Y2ZrZn3 (space group P-3m1), neutral Y vacancy, 36-atom cell, from the pure elements by BEEF-vdW (remark: doubtful: it includes the strain energy of another functional's geometry) => E_f 1.85 eV
TlHfS2Cl (space group P21/m) by HSE06 hybrid DFT (remark: doubtful) => hole conductivity effective mass (directional harmonic mean) 0.889 m_0
Sn₂Ge₆S₄Te₃Se (space group Cm) by PET-OMat-S (machine-learned potential) => enthalpy of formation -0.20 eV/atom
Mg4In5Ga, (001) film, about 14 Å thick (on the ordered crystal's own axes), with Hg for the outermost In by HSE06 hybrid DFT => electron work function 3.88 eV
WMn₂Ga (space group Fm3̄m), neutral manganese on the gallium site, supercell size: 32 atoms, reference: pure elements by DFT (PBEsol) => E_f 0.31 eV
MgScAu2Si2 (space group P-6m2), (11-20) surface, 4.2 Å film by optB88-vdW => calculated band-gap energy 0.00 eV
Ba₅Ca (space group Amm2), (010) surface plane, 8.5 Å thick by r2SCAN+SOC => electron work function 2.36 eV
Ru₃PdAl₄ (space group Pmmm), neutral aluminum vacancy (next to 6 Al, 2 Pd and 6 Ru), supercell size: 32 atoms, reference: pure elements by PET-MAD-S 1.6 (machine-learned potential) => E_f 4.31 eV